First-principles data

## Rb3PmEr2S6 (C2/m)
r²SCAN+rVV10 results
dNN(Er–S): 2.74 Å
dNN(Pm–S): 2.82 Å
dNN(Rb–S): 3.26 Å